1. Th$_{2}$Fe$_{17}$H$_{3}$ (space group R$\bar{3}$m): DFT-r2SCAN absolute value of eQV_zz/h at the hydrogen nucleus 0.012 MHz, highest zero-field quadrupole resonance frequency of the H nuclei 0.012 MHz
2. Sc8NiCu2 (space group C2/m): DFT-r2SCAN absolute value of eQV_zz/h at the copper nucleus 21.7 MHz, highest zero-field quadrupole resonance frequency of the Cu nuclei 11.3 MHz